rhombohedral BaBi<sub>2</sub>S<sub>4</sub> [R-3m] was studied in rVV10, where its frequency of the lowest Γ-point optical mode (negative values denote imaginary frequencies) equals 27.02 cm⁻¹.
Within CHGNet 0.3.0 (machine-learned potential), stannite Cu2CdSnSe4 [I-42m] is found to have a frequency of the lowest Γ-point optical mode (negative values denote imaginary frequencies) of 23.78 cm⁻¹.
Within PET-OMAD-S (machine-learned potential), orthorhombic Y<sub>2</sub>S<sub>2</sub>Se [Immm] (+4.5% shear strain between [010] and [100]) is found to have a frequency of the lowest Γ-point optical mode (negative values denote imaginary frequencies) of 58.27 cm⁻¹.
monoclinic SrSF [C2/m] was studied in LDA, where its frequency of the lowest Γ-point optical mode (negative values denote imaginary frequencies) equals 98.23 cm⁻¹.